Simulation summary

a-InZnO (In:Zn = 1:2), In atom (bonded to 5 O; 3.13 Å from the defect) at interstitial H (charge -1; as a hydroxyl; nearest metals Zn at 2.4 Å, Zn at 2.5 Å, Zn at 2.5 Å, Zn at 2.5 Å and In at 3.1 Å) by r²SCAN (remark: such values missed their lab check, which had only other elements; a learned potential made the glass; it may ionize in a larger cell; metals trap two of the electrons, and in HSE06 such forms are almost never as stable as charge +1; includes a lasting rearrangement of the glass; the sign means little, as η is near 1) -> QCC C_Q for In-115 189 MHz, asymmetry parameter η of the electric field gradient tensor 0.95
HCO adsorbate on Rh(111) precovered with acetylacetonate (acac) at an areal density of 1.3 nm⁻², 1.57 nm² cell, acac: acetylacetonate by rev-vdW-DF2 -> net charge of the adsorbed species by Bader analysis -0.39 e, adsorption-induced work function change 0.00 eV, top harmonic vibrational frequency of the adsorbed species 2863 cm-1
ordered Hf0.5Zr0.5O2 [Pc, No. 7], O_i-W_Hf associate, polar orthorhombic phase, Hf and Zr in alternate (001) planes, charge -1, spin 1/2, about C1 symmetry, nucleus: O with 1 W at 1.85 Å and 2 Zr at 2.30 to 2.38 Å, part of the defect, 1.85 Å from the atom with the most spin by HSE06 -> local p-channel spin population (PAW-sphere projection) -0.016 electrons
Be-doped InAlP2 (P-4m2, 6.25% of Al sites substituted, 6.8×10²⁰ cm⁻³), periodically doped ordered alloy, neutral impurities, r2SCAN cell parameters from before doping, excluding SOC by LAK on r²SCAN geometries (remark: not checked against measurements) -> hole–dopant coupling strength (RMS matrix element × cell volume, Δk = 0.55 Å⁻¹, 0.19 eV from the VBM) 24 eV Å³
Al7BN8 [Cm, No. 8], point defect Au_Al, ordered compound, not a random alloy, Wyckoff site 4b, 4 × N at d_avg = 1.90 Å by HSE06 -> Au–N nearest-neighbour bond length for charge +2 2.07 angstrom, off-center displacement of Au (charge state +2) 0.49 angstrom, Au–N nearest-neighbour bond length for charge +1 2.05 angstrom, off-center displacement of Au (charge state +1) 0.52 angstrom, Au–N nearest-neighbour bond length for charge 0 2.05 angstrom, off-center displacement of Au (charge state 0) 0.56 angstrom
hydroxyl-covered wurtzite-type ZnO(0001) bearing 5.6 bridge-bonded OH groups per square nanometer, surface Zn atom (bonded to 4 O; 1.3 Å below the adsorbate-free surface's top heavy atom; one of 2 alike) beside intact adsorbed N2H4, adsorbate coverage of 0.92 per nm² by r²SCAN+rVV10 (remark: the slab has an unscreened polarization field; a bond of the surface opens) -> shortest Zn-O bond distance 1.96 angstrom, longest Zn–O bond 2.06 angstrom
fluorinated m-HfO2(-111) with 18.3 F/nm², ligand transfer F* + AlCl(CH3)2 → Cl* + AlF(CH3)2, which hands Cl to a top Hf atom (originally bonded to 5 F and 3 O), 1.31 nm² supercell by ωB97M-V//r²SCAN+rVV10 (remark: not checked against measurements; the ligand ends on another atom; the starting site has a lower form; the surface is metastable, as it has a lower form) -> ΔE_r from the lowest-energy bound state found to the separated products 1.87 eV
regular Hf–O bond near the HfO2/Ge(001) interface, 1.8 Å into the amorphous HfO2 from interface 1, the upper (001) face of Ge against HfO2, total charge 0, reaction: among the atoms of Hf-O + H2O, a step that breaks Ge-Ge, O-Hf, O-Hf, Hf-O and O-H and forms Ge-O, Hf-O, Hf-O and O-H by RPBE (remark: one path at one site in one model; an end point may not be fully relaxed; the path dips below its start; not checked against measurements) -> energy of the final state relative to the initial state -0.72 eV
amorphous multicomponent oxide with In, Ga and Zn cations in a mole ratio of 1:2:1, O atom (bonded to 1 In and 2 Ga; 3.78 Å from the defect) at interstitial H (charge -1; as a hydroxyl; nearest metals Ga at 2.5 Å, In at 2.7 Å, In at 3.0 Å, Ga at 3.1 Å and Zn at 3.1 Å) by LAK on r²SCAN geometries (remark: such values missed their lab check; a learned potential made the glass; it may ionize in a larger cell; metals trap two of the electrons, and in HSE06 such forms are almost never as stable as charge +1) -> ¹⁷O quadrupolar coupling constant C_Q 4.96 MHz
AlN, point defect Al_i, N↑ − N↓ equivalent to 1 μB at q = 0 and 0 μB at q = -1, higher-lying local minimum at q = 0 by HSE06 -> mass-weighted atomic displacement between the relaxed 0 and -1 charge states 4.10 amu^½ Å, largest single-atom relaxation between charge states 0 and -1 0.43 angstrom
the gas-phase protolysis Ta(CH3)3Cl2 + CH3CH2OH → Ta(CH3CH2O)(CH3)2Cl2 + CH4 by ωB97M-V//ωB97X-D3(BJ) (remark: this method missed its lab check on activation energies) -> enthalpic barrier at 298 K from infinitely separated reactants along the singlet reaction path 24.6 kJ mol⁻¹
gas-phase dissociative electron attachment e⁻ + CrCpF → CrCp⁻ + F by B2GP-PLYP-D3(BJ)//ωB97X-D3(BJ) (remark: not checked against measurements) -> 0 K thermochemical threshold energy 4.74 eV
ZrN [Fm-3m], He trapped at a vacancy of Zr, He next to 6 N, including the vacancy's formation, He taken from He gas, removed Zr referred to the pure element by r²SCAN (remark: not checked against measurements) -> solution energy E_sol excluding zero-point energy 3.15 eV, zero-point-corrected energy of solution ΔE_sol 3.23 eV
SiH3SiH2SiH2 adsorbed on Si-terminated tetragonal MoSi2(112) precovered with 2.4 (CH3)3CN per nm², 1.65 nm² cell by RPBE//rev-vdW-DF2 (remark: the same calculation in rev-vdW-DF2 missed its lab check on clean surfaces; the clean surface's cell may differ in width) -> ΔE_ads relative to the clean surface (positive = weaker adsorption) 0.90 eV
the aqueous equilibrium [Au(C2H3O2)(H2O)] + C2H3O2⁻ ⇌ [Au(C2H3O2)2]⁻ + H2O, ligand, in any protonation state: acetate by PBE0-D3(BJ)/SMD//B3LYP-D4 with 12 explicit outer waters (remark: the same calculation in ωB97M-V/SMD missed its lab check; the method's mean absolute error on like measurements is 3.3 log units) -> log10 of the association constant at 25 °C 1.4
a-InZnO (In:Zn = 1:1), In atom (bonded to 6 O; 3.43 Å from the defect) at interstitial H (charge +1; as a hydroxyl; nearest metals Zn at 2.5 Å, In at 2.6 Å, In at 2.6 Å, In at 2.7 Å and In at 3.1 Å) by r²SCAN (remark: such values missed their lab check, which had only other elements; a learned potential made the glass; includes a lasting rearrangement of the glass) -> QCC C_Q for In-115 175 MHz, asymmetry parameter η of the electric field gradient tensor 0.84
V_O defect in amorphous In-Sn oxide, In/Sn = 1/1, mean over 3 sampled sites, local environment of O: 2 In + 2 Sn by HSE06 (remark: a learned potential made the glass; not checked against measurements) -> smallest single-jump barrier for the vacancy to move, charge +2 0.47 eV
interstitial hydrogen in amorphous indium hafnium zinc oxide (In:Hf:Zn = 3:1:2), O-site average, local bonding environment 1 In/1 Hf/1 Zn by r²SCAN (remark: a learned potential made the glass; not checked against measurements) -> energy relative to the average O site, charge +1 -0.24 eV
reaction Ru(acac)3(g) + 7 AlH3(N(CH3)3)(g) → RuAl6(s) + AlH2(acac)(g) + 7 N(CH3)3(g) + 2 CH3CHCH2(g) + 4 CO(g) + 21/2 H2(g), acac: acetylacetonate by rev-vdW-DF2 (remark: this method missed its lab check, putting depositions too far uphill) -> reaction energy (electronic) 1.76 eV, reaction free energy ΔG(T = 200 °C, p_i = 1 bar for each gas) -9.99 eV, reaction free energy ΔG(T = 300 °C, p_i = 1 bar for each gas) -12.20 eV, reaction free energy ΔG(T = 400 °C, p_i = 1 bar for each gas) -14.43 eV
(-111)-oriented monoclinic ZrO2 after surface hydroxylation (4.5 × 10¹⁴ OH/cm² in bridging sites), N atom (bonded to H, C and Si; accepting an H bond from O) of intact adsorbed SiH2(NHtBu)2, adsorbate coverage of 0.75 per nm² by r²SCAN+rVV10 (remark: a bond of the surface opens) -> N-H bond distance 1.01 angstrom, N-C bond distance 1.49 angstrom, N-Si bond distance 1.75 angstrom, length of the hydrogen bond accepted from oxygen, measured between H and the acceptor 1.97 angstrom, vertical offset Δz from the highest non-H atom of the pre-adsorption surface 1.8 angstrom
Al(CH3O)(CH3)2 adsorbed on the ZrAl3(110) surface, D0₂₃ structure, Al-terminated by rev-vdW-DF2 (remark: some starts fell apart, so it may be short-lived) -> change in zero-point energy upon adsorption 0.03 eV, net charge of the adsorbed species by Bader analysis -1.02 e, work function shift on adsorption at 1 adsorbate per 1.47 nm² -0.28 eV, top harmonic vibrational frequency of the adsorbed species 3013 cm-1
(101) face of α-cristobalite (SiO2) bearing 4.9 single silanols (≡Si–OH) per square nanometre, reaction O-H* + Ta(OEt)5 → O-Ta(OEt)4* + EtOH (first ligand exchange), cell area 1.63 nm² by r²SCAN+rVV10 -> slab HOMO energy vs. vacuum after reaction (any gas-phase product removed) -6.61 eV, post-reaction slab LUMO (vs. vacuum, any volatile product removed) -1.47 eV, outward dipole of the supercell after the reaction and removal of any gaseous by-product, minus that of the pre-reaction surface 0.70 e Å
the gas-phase ligand exchange WH(CH3)5 + BH3 → WH2(CH3)4 + BH2CH3 by PW6B95-D3(BJ)//ωB97X-D3(BJ) (remark: not checked against measurements) -> H(products) − H(reactants) at 298 K -64.5 kJ mol⁻¹
beta-Si3N4, Hf_Si-Hf_Si associate, charge-state-specific ground-state geometry by HSE06 (remark: not checked against measurements) -> lowest principal elastic dipole moment at charge -2 and E_F = E_v (positive sign: defect expands the lattice) 26.5 eV, intermediate principal double-force moment of the defect (elastic dipole, positive = expansive), charge -2, Fermi level at the top of the valence band 39.9 eV, highest principal component of the elastic dipole tensor, P_max (charge state -2, Fermi level at the valence band maximum, positive for expansion of the host) 50.4 eV